Calculated properties

* bare W(110), ordered monolayer of the thiol C6H5F9S (R-SH → RS* + ½ H2, R = 1H,1H,2H,2H-perfluorohexyl), 2.83 molecules per nm², 1 per cell: r2SCAN+rVV10 on rev-vdW-DF2 geometries (remark: not checked against measurements) grafting energy per molecule from the vapour onto the ungrafted surface (favourable when negative) -3.08 eV, Φ<sub>bare</sub> 5.03 eV
* CNH adsorbed on Hf/N-terminated HfN(100): optB88-vdW//rev-vdW-DF2 (remark: the same calculation in rev-vdW-DF2 missed its lab check; the program warned about an electronic state) formation energy relative to CH<sub>4</sub>(g), NH<sub>3</sub>(g) and H<sub>2</sub>(g) 1.66 eV
* Si–O bond cleavage in Si(NHSiH<sub>3</sub>)(OSiH<sub>3</sub>)(OH)-OSiH<sub>3</sub> (silicon oxynitride cluster model) by H2O in aqueous solution, neat H₂O, associative path, 3 added explicit H₂O: PBE0-D3(BJ)/SMD//B3LYP-D4 (remark: this method missed its lab check) Gibbs free energy barrier at 25 °C (largest rise from the reactants or any preceding minimum) 76.3 kJ/mol, log10 of the reaction rate per bond in 1/s from the Eyring equation for pure water at 25 °C -0.6
* coherent epitaxial GaP film on Si(001), mean line of the regular Si atoms inside the Si in a stack: HSE06 ΔSCF (remark: one small model of the interface) E<sub>B</sub>(Si 2p) relative to E<sub>VBM</sub>(Si), calibrated to one measured peak 99.10 eV
* Si diffusion along the Σ5(310)[001] symmetric tilt GB in bcc Mo: RPBE (remark: the same calculation in r2SCAN missed its lab check) barrier to silicon migration by an interstitial or interstitialcy mechanism along [001] 1.58 eV, barrier to silicon migration by an interstitial or interstitialcy mechanism along [1-30] 1.58 eV
* a-InGaZnO<sub>4</sub> (cooling rate 270 K/ps), O atom (of a hydroxyl; neighbours In at 2.15 Å (which has 5 O), In at 2.18 Å (6 O), In at 2.43 Å (7 O); H at 0.978 Å; 0.98 Å from the defect) at interstitial H (charge +1; as a hydroxyl; nearest metals In at 2.6 Å, In at 2.7 Å, In at 2.8 Å, Ga at 2.8 Å and Zn at 2.9 Å), broadened by 1 eV, energy scale aligned to the experimental peak of ZnO: r2SCAN with a full core hole (remark: such values missed their lab check; a learned potential made the glass; includes a lasting rearrangement of the glass) X-ray absorption onset E<sub>onset</sub> at the O K edge (0.25 Mb criterion) 533.43 eV, center of gravity of the O K-edge absorption from 528 to 548 eV 539.24 eV, energy position of peak 1 of 2 in the O K-edge X-ray absorption near-edge structure 536.6 eV, absorption peak position E<sub>peak</sub> at the O K edge (peak 2 of 2) 541.1 eV
* amorphous mixed oxide of indium, gallium and zinc in the atomic proportions 1:3:2, Ga atom (bonded to 4 O; 3.65 Å from the defect) at interstitial H (charge -1; as a hydroxyl; nearest metals Ga at 2.4 Å, In at 2.7 Å, In at 2.8 Å, Ga at 3.1 Å and Zn at 3.4 Å): HSE06 on r2SCAN geometries (remark: such values missed their lab check; a learned potential made the glass; metals trap two of the electrons, and in HSE06 such forms are almost never as stable as charge +1) ⁷¹Ga quadrupolar coupling constant C_Q 14.9 MHz
* dangling bond of O3≡Si• type near the SiO<sub>2</sub>/Si<sub>0.75</sub>Ge<sub>0.25</sub>(110) interface (Si<sub>0.75</sub>Ge<sub>0.25</sub> strained to Si), 4.3 Å into the amorphous SiO2 from interface 2, total charge +1, reaction: Si-H + H on an anion → bare Si + H2: r2SCAN (remark: one path at one site in one model; the same calculation in HSE06 missed its lab check) E<sub>initial</sub> w.r.t. isolated dangling bond (q = 0) + H<sub>2</sub>(g) + hole at the Si<sub>0.75</sub>Ge<sub>0.25</sub> VB edge -0.69 eV, ΔE of the transition state vs. lone neutral DB, free H<sub>2</sub> and one hole at E<sub>VBM</sub>(Si<sub>0.75</sub>Ge<sub>0.25</sub>) 0.14 eV, final-state energy relative to the isolated neutral dangling bond, gas-phase H<sub>2</sub> and a hole at the Si<sub>0.75</sub>Ge<sub>0.25</sub> VBM 0.00 eV
* bare Cu(100), C atom (bonded to H and 2 C, and to Cu of the surface; one of 3 alike) of intact adsorbed pyridine, coverage 0.99 per nm²: PBEsol ΔSCF on r2SCAN+rVV10 geometries (remark: its lab check passed, but had no case like this) Fermi-referenced C 1s XPS binding energy calibrated to a single measured peak 284.39 eV
* near-interface H_i at the GaN(1-100)/SiO<sub>2</sub> interface, 5.7 Å into the GaN from interface 1, bonded to 1 Ga + 1 N at charge +1, bonded to 3 Ga at charge -1: r2SCAN (remark: one site in one model; the same calculation in HSE06 missed its lab check) (+1/-1) charge transition level above the VBM of GaN 2.17 eV
* (101) surface of α-cristobalite SiO<sub>2</sub> bearing 2.4 trimethylsiloxy and 2.4 OH groups per square nanometer, O atom (in a molecule with no bond to the surface; bonded to C; accepting an H bond from O) of intact adsorbed acetic acid, 0.61 nm⁻² coverage: r2SCAN ΔSCF on r2SCAN+rVV10 geometries (remark: not checked against measurements; one of several forms of this termination; at best metastable, as a reacted form is lower) O 1s core-level shift with respect to C-bound O in gaseous AcOH -1.05 eV, initial-state contribution to the O 1s core-level shift relative to O bonded to C in gas-phase AcOH 0.13 eV, electronic relaxation part of the oxygen 1s XPS shift, referenced to O attached to C in AcOH vapour -1.18 eV
* CuAl in #12, ruthenium-on-aluminum substitution, the 4i Al position whose shortest interatomic distance is 2.43 Å, to Cu, lattice parameter β = 125°: RPBE (remark: not checked against measurements) relative formation energy of Ru (most stable site = 0) under extreme Cu-rich conditions, at which a native defect forms at no energy cost 1.66 eV, relative formation energy of Ru (most stable site = 0) under extreme Al-rich conditions, at which a native defect forms at no energy cost 2.45 eV, ΔE<sub>f</sub> relative to the most stable Ru site (midpoint chemical potentials) 2.06 eV
* Ru(0001) (clean surface), surface Ru atom (bonded to 9 Ru, and to C of the adsorbate; level with the adsorbate-free surface's top heavy atom; one of 3 alike) beside the adsorbed product of the step OMe* → O* + CH3* (earlier: OMe is adsorbed alone), 0.99 nm⁻² coverage: r2SCAN ΔSCF on r2SCAN+rVV10 geometries (remark: the product may have lower forms) Fermi-referenced Ru 3d5/2 XPS binding energy calibrated to a single measured peak 279.80 eV, Ru 3d5/2 chemical shift referenced to the substrate's own Ru 3d5/2 line -0.19 eV, initial-state Ru 3d5/2 chemical shift referenced to the substrate signal -0.15 eV, final-state term of ΔE<sub>B</sub>(Ru 3d5/2) relative to the substrate peak -0.04 eV
* Ti(NEt2)4 adsorbed on bare C54-TiSi2(001), not dissociated, surface concentration 0.64E14 cm-2: r2SCAN+rVV10 (remark: the thin slab distorts; the surface is metastable, as it has a lower form) total Bader charge summed over the adsorbate atoms, net of nuclear charge -0.20 e, ΔΦ -0.78 eV
* amorphous In-Ga-Zn oxide (In:Ga:Zn = 2:1:1), O atom (bonded to 2 In, 1 Ga and 1 Zn; 2.97 Å from the defect) at an O vacancy holding one H (charge -1; as H on metal; the missing O was bonded to 3 In and 1 Zn; nearest metals Ga at 1.6 Å, In at 1.7 Å, In at 2.4 Å, Zn at 3.0 Å and In at 3.6 Å): LAK on r2SCAN geometries (remark: such values missed their lab check; a learned potential made the glass; metals trap two of the electrons, and in HSE06 such forms are almost never as stable as charge +1; the sign means little, as η is near 1) C_Q (e²qQ/h) of ¹⁷O 1.68 MHz
* reaction Ni(tmeda)Cl2* + H* → Ni(tmeda)Cl* + HCl* on Si-terminated NiSi2(111), tmeda: tetramethylethylenediamine: harmonic transition-state theory on optB88-vdW//rev-vdW-DF2 (remark: the same calculation in rev-vdW-DF2 missed its lab check on barriers; a lower path, on which other bonds change too, may exist; only an estimate, as no saddle converged; further bonds break past the saddle) lg(k<sub>f</sub>/s⁻¹) at 200 °C, site-normalised, unit coverages 5.9, lg(k<sub>f</sub>/s⁻¹) at 300 °C, site-normalised, unit coverages 7.3, lg(k<sub>f</sub>/s⁻¹) at 400 °C, site-normalised, unit coverages 8.2, log10 of the backward rate constant in site⁻¹ s⁻¹ at 300 °C and unit coverages 3.9
* Si(100)-2×1 surface saturated with H–Si–Si–NH<sub>2</sub> dimers, all oriented the same way within a row, O atom (in C5H8O2; bonded to H and C; accepting an H bond from N, donating an H bond to O) of reacted acetylacetone (enol) (inserted into a surface Si-Si bond), 0.85 nm⁻² coverage: PBEsol ΔSCF on r2SCAN+rVV10 geometries (remark: other products may be lower) O 1s XPS peak position on a binding-energy scale zeroed at the adsorbate-free surface's vacuum level and calibrated with one measured line 537.18 eV
* manganese–palladium neutral-atom pair in isolation, energies in the center-of-mass system, collision at zero impact parameter, lowest state found: scalar-relativistic ωB97M-V (remark: not checked against measurements) closest-approach distance at 1 eV 1.845 angstrom, closest-approach distance at 3 eV 1.738 angstrom, closest-approach distance at 10 eV 1.538 angstrom, closest-approach distance at 30 eV 1.295 angstrom, closest-approach distance at 100 eV 1.033 angstrom, closest-approach distance at 300 eV 0.811 angstrom
* hydroxylated (0001) surface of α-Al<sub>2</sub>O<sub>3</sub> with a bridging OH density of 15.3 nm⁻², Mg atom (bonded to 5 C, and to 2 O of the surface) of intact adsorbed MgCp2, 0.73 nm⁻² coverage: r2SCAN on r2SCAN+rVV10 geometries (remark: partly dissociated, with a bond stretched by over 18%) ground-state QTAIM charge of Mg 1.69 e, Bader charge of Mg with the core hole (hole charge included) 2.08 e, adsorbate's uptake of Bader electrons in response to core ionisation (overstates the charge transfer) 0.16
* pristine monoclinic HfO<sub>2</sub>(-111) slab after swapping 0.8 O atoms per nm² for 2 Br atoms each, A = 1.31 nm² per surface cell: r2SCAN+rVV10 mean Bader charge before modification of surface Hf bonded to 1 Br of the added atoms 2.69 e, average Bader charge on surface Hf atoms with 1 added Br, after surface modification 2.67 e, average initial length of the Hf–O back bonds left unbroken by the modification, for surface Hf atoms that bond to 1 added Br 2.153 angstrom, mean d(Hf–O) of intact back bonds, post-modification, surface Hf with 1 added Br 2.138 angstrom
* the reaction TaF5(g) + 5 Al(CH3)3(g) → Ta(s) + 5 Al(CH3)2F(g) + 5 CH3(g): ωB97M(2) with measured sublimation enthalpies (remark: the same calculation in ωB97M-V missed its lab check) change in enthalpy on reaction, ΔH, at 298 K 6.76 eV
* amorphous In-Ga-Zn oxide (In:Ga:Zn = 2:1:2), Ga atom (bonded to 5 O; 3.52 Å from the defect) at an O vacancy holding one H (charge -1; as H on metal; the missing O was bonded to 1 In, 1 Ga and 1 Zn; nearest metals Ga at 1.9 Å, Zn at 1.9 Å, In at 2.2 Å, In at 3.5 Å and Ga at 3.5 Å): r2SCAN (remark: not checked against measurements; a learned potential made the glass; it may ionize in a larger cell; metals trap two of the electrons, and in HSE06 such forms are almost never as stable as charge +1; without the cell's charged background, about 0.2 eV higher per unit of positive charge; with the core hole its sign may differ) initial-state chemical shift of the Ga 1s binding energy from its mean in the defect-free film 0.11 eV, initial-state Ga 1s core-level binding energy shift relative to the same atom in the defect-free structure -0.09 eV
* elementary reaction C<sub>2</sub>H<sub>5</sub>* → CH<sub>3</sub>* + CH<sub>2</sub>* on the Sc–Si termination of ScSi(010) (indices for a cell with c < a < b): harmonic transition-state theory on r2SCAN+rVV10//rev-vdW-DF2 (remark: the same calculation in rev-vdW-DF2 missed its lab check on barriers) log10 of the forward rate coefficient in s⁻¹ at 200 °C -8.3, log10 of the forward rate coefficient in s⁻¹ at 300 °C -4.4, log10 of the forward rate coefficient in s⁻¹ at 400 °C -1.6
* a free-standing (110) film of 7 cation layers cut from cubic (Fm-3m) ZrO2, bare, held to its symmetry: r2SCAN+rVV10 (remark: not checked against measurements; keeps its phase only while its symmetry is held) surface energy per unit area (mean of both faces) 1.8 J/m^2, total energy relative to the bulk m-phase (P21/c) 718.9 meV per cation, E − E<sub>min</sub> (E<sub>min</sub>: lowest energy found for this film) 61 meV per cation, absolute vacuum-level difference between the two surfaces 0.00 eV